Simulation summary

| formula | space group | functional | result |
|---|---|---|---|
| Fe2H3P3O9 | P6_3/m | r²SCAN+U | mean net atomic charge of Fe from Bader analysis 2.06 e; mean net atomic charge of H from Bader analysis -0.58 e; mean net atomic charge of P from Bader analysis 3.69 e; mean net atomic charge of O from Bader analysis -1.50 e |
| Au2Pd3Mg2 | C2/m | DFT-r2SCAN | mean net atomic charge of Mg from Bader analysis 1.62 e; mean net atomic charge of Pd from Bader analysis -0.50 e; mean net atomic charge of Au from Bader analysis -0.87 e |
| Fe2Pd5Au5 | C2/m | DFT-r2SCAN | mean net atomic charge of Fe from Bader analysis 0.93 e; mean net atomic charge of Pd from Bader analysis -0.09 e; mean net atomic charge of Au from Bader analysis -0.28 e |
| SnNa4S4 | P-42_1c | DFT-r2SCAN | mean net atomic charge of Na from Bader analysis 0.86 e; mean net atomic charge of Sn from Bader analysis 1.58 e; mean net atomic charge of S from Bader analysis -1.25 e |
| Li2FeSiO4 | P21/c | r²SCAN+U | mean net atomic charge of Li from Bader analysis 0.90 e; mean net atomic charge of Fe from Bader analysis 1.42 e; mean net atomic charge of Si from Bader analysis 3.30 e; mean net atomic charge of O from Bader analysis -1.63 e |
| PaInNa2Te4 | P2/m | r²SCAN+rVV10 | mean net atomic charge of Na from Bader analysis 0.85 e; mean net atomic charge of In from Bader analysis 0.71 e; mean net atomic charge of Pa from Bader analysis 1.87 e; mean net atomic charge of Te from Bader analysis -1.07 e |
| ZrHf3 | P6_3/mmc | DFT-r2SCAN | mean net atomic charge of Hf from Bader analysis -0.16 e; mean net atomic charge of Zr from Bader analysis 0.49 e |
| RhLa2Ge3 | P6/mmm | DFT-r2SCAN | mean net atomic charge of La from Bader analysis 1.55 e; mean net atomic charge of Rh from Bader analysis -1.03 e; mean net atomic charge of Ge from Bader analysis -0.69 e |
| Ca6Si2Bi | Immm | DFT-r2SCAN | mean net atomic charge of Ca from Bader analysis 1.23 e; mean net atomic charge of Si from Bader analysis -1.98 e; mean net atomic charge of Bi from Bader analysis -2.18 e |
| C6H26N4O10S2 | P-1 | r²SCAN+rVV10 | mean net atomic charge of C from Bader analysis 0.29 e; mean net atomic charge of H from Bader analysis 0.34 e; mean net atomic charge of O from Bader analysis -1.40 e; mean net atomic charge of N from Bader analysis -1.17 e; mean net atomic charge of S from Bader analysis 4.05 e |
| SnLa2Te | R-3m | r²SCAN+rVV10 | mean net atomic charge of La from Bader analysis 1.53 e; mean net atomic charge of Sn from Bader analysis -1.74 e; mean net atomic charge of Te from Bader analysis -1.33 e |
| IrNi2Se6 | C2/m | r²SCAN+rVV10 | mean net atomic charge of Ni from Bader analysis 0.48 e; mean net atomic charge of Ir from Bader analysis 0.25 e; mean net atomic charge of Se from Bader analysis -0.20 e |
| Y6PdSe2S3 | C2/m | DFT-r2SCAN | mean net atomic charge of Y from Bader analysis 1.73 e; mean net atomic charge of Pd from Bader analysis -2.14 e; mean net atomic charge of Se from Bader analysis -1.58 e; mean net atomic charge of S from Bader analysis -1.70 e |
| GaAg3Sr2 | Pmm2 | DFT-r2SCAN | mean net atomic charge of Sr from Bader analysis 1.39 e; mean net atomic charge of Ag from Bader analysis -0.76 e; mean net atomic charge of Ga from Bader analysis -0.51 e |
| Y6Rh2S | P21/c | DFT-r2SCAN | mean net atomic charge of Y from Bader analysis 1.23 e; mean net atomic charge of Rh from Bader analysis -2.83 e; mean net atomic charge of S from Bader analysis -1.69 e |
| GeNF | Cmc2_1 | r²SCAN+rVV10 | mean net atomic charge of Ge from Bader analysis 2.34 e; mean net atomic charge of N from Bader analysis -1.61 e; mean net atomic charge of F from Bader analysis -0.73 e |
| Cr5Mn | C2/m | DFT-r2SCAN | mean net atomic charge of Cr from Bader analysis 0.02 e; mean net atomic charge of Mn from Bader analysis -0.12 e |
| TbFe2Si2 | I4/mmm | DFT-r2SCAN | mean net atomic charge of Tb from Bader analysis 1.55 e; mean net atomic charge of Fe from Bader analysis 0.05 e; mean net atomic charge of Si from Bader analysis -0.83 e |
| NpNaFr2Cl6 | Fm-3m | r²SCAN+U | mean net atomic charge of Fr from Bader analysis 0.90 e; mean net atomic charge of Na from Bader analysis 0.89 e; mean net atomic charge of Np from Bader analysis 2.09 e; mean net atomic charge of Cl from Bader analysis -0.79 e |
| InAg3Sr2Sb4 | P-4m2 | r²SCAN+rVV10 | mean net atomic charge of Sr from Bader analysis 1.47 e; mean net atomic charge of Ag from Bader analysis -0.27 e; mean net atomic charge of In from Bader analysis 0.26 e; mean net atomic charge of Sb from Bader analysis -0.59 e |
| Sm8CoGa3 | P63mc | DFT-r2SCAN | mean net atomic charge of Sm from Bader analysis 1.02 e; mean net atomic charge of Co from Bader analysis -2.21 e; mean net atomic charge of Ga from Bader analysis -1.98 e |
| CrFeAs | P-62m | DFT-r2SCAN | mean net atomic charge of Cr from Bader analysis 0.88 e; mean net atomic charge of Fe from Bader analysis 0.28 e; mean net atomic charge of As from Bader analysis -1.16 e |
| Zn7Au3Ag2 | P2/m | DFT-r2SCAN | mean net atomic charge of Ag from Bader analysis -0.07 e; mean net atomic charge of Au from Bader analysis -0.62 e; mean net atomic charge of Zn from Bader analysis 0.28 e |
| Ba3Th2UN6 | C2/m | DFT-r2SCAN | mean net atomic charge of Ba from Bader analysis 1.20 e; mean net atomic charge of Th from Bader analysis 2.31 e; mean net atomic charge of U from Bader analysis 2.33 e; mean net atomic charge of N from Bader analysis -1.76 e |